Computed values

| formula | system | theory | remark | result |
|---|---|---|---|---|
| clean Ru(0001) | bis(cyclopentadienyl)cobalt adsorbed on a full inhibitor layer of butanethiol (bound by BuSH → C4H9S* + ½ H2; 5.7 per nm²), supercell area of 1.57 nm² | r2SCAN+rVV10 | - | shortest distance from the molecule's H to an inhibitor's H 2.32 Å; height of the precursor's Co above the undisturbed layer's top heavy atom 3.1 Å; net Bader charge of the adsorbed molecule 0.02 e |
| clean W(110) | tris(dimethylamino)silane adsorbed on a full inhibitor layer of butanethiol (bound by BuSH → C4H9S* + ½ H2; 6.1 per nm²), less one molecule per cell,, supercell area of 1.48 nm² | r2SCAN+rVV10 | the reference layer relaxed to a lower form | shortest distance from the molecule's H to an inhibitor's H 2.26 Å; height of the precursor's Si above the undisturbed layer's top heavy atom 3.1 Å; net Bader charge of the adsorbed molecule 0.01 e |